First-principles data

DFT-r2SCAN predicts that InGaZnO₄ (R3m) doped with titanium to 4.9×10²⁰ atoms/cm³ (4% of the zinc sites) (crystalline, Ga and Zn in distinct layers, ordered neutral dopants, lattice constants fixed at pristine r2SCAN values, SOC neglected) (remark: not checked against measurements) has a first moment of the second-lowest Ti d-derived conduction-band level, measured from the VBM of 4.51 eV, a lower edge of the second-lowest Ti d resonance in the conduction band relative to the valence band maximum of 4.38 eV, an upper edge of the second-lowest titanium d level in the conduction band above the valence-band maximum of 4.59 eV, a filling of the second-lowest Ti d level in the conduction band of 0.0 % and a percentage of the second-lowest Ti d level in the conduction band residing on the Ti atom of 59 %.
ωB97M-V/SMD//B3LYP-D4 gives the intermediate in the aqueous oxidation of the Si-Ge bond of SiH(GeH3)(OH)-GeH3 (a cluster model of SiGe) by peracetic acid with HF (3 further explicit waters, etchant at 1 mol/L, its parts already together, multistep oxidation; at this point: adduct) a Wiberg index of the scissile Si–Ge bond to the leaving group of 0.87, an IAO-derived charge of the silicon center of 0.86 e and a charge of the departing Ge atom in the intrinsic atomic orbital basis of 0.15 e.